rev-vdW-DF2 predicts that the elementary step SiBrI* → SiI* + Br* on Si-terminated MoSi<sub>2</sub>(10-11) (hexagonal phase) has a bromine-silicon distance in the activated complex (bond being broken) of 2.52 angstrom, an imaginary frequency of the transition state (magnitude, rigid slab) of 14 cm^-1, a Bader charge on the adsorbate in the transition state (net) of -0.37 e and a ZPE correction to the forward barrier of -0.01 eV.
rev-vdW-DF2 predicts that SiBr<sub>4</sub>* decomposition to SiBr<sub>3</sub>* + Br* on the Si termination of C49-TiSi<sub>2</sub>(021) in the a < c < b cell setting has a bromine-silicon distance in the activated complex (bond being broken) of 2.67 angstrom, an imaginary frequency of the transition state (magnitude, rigid slab) of 38 cm^-1, a Bader charge on the adsorbate in the transition state (net) of -0.53 e and a ZPE correction to the forward barrier of -0.03 eV.
rev-vdW-DF2 gives SiBrI<sub>3</sub>_ads → SiI<sub>3</sub>_ads + Br_ads on silicon-terminated TaSi<sub>2</sub>(10-12) (remark: further bonds break past the saddle) a bromine-silicon distance in the activated complex (bond being broken) of 2.33 angstrom, an imaginary frequency of the transition state (magnitude, rigid slab) of 15 cm^-1, a Bader charge on the adsorbate in the transition state (net) of -0.35 e and a ZPE correction to the forward barrier of -0.01 eV.
rev-vdW-DF2 predicts that the reaction SiBrI* → SiI* + Br* on Si-terminated Mo3Si(110) has a bromine-silicon distance in the activated complex (bond being broken) of 2.95 angstrom, an imaginary frequency of the transition state (magnitude, rigid slab) of 132 cm^-1, a Bader charge on the adsorbate in the transition state (net) of -0.48 e and a ZPE correction to the forward barrier of -0.01 eV.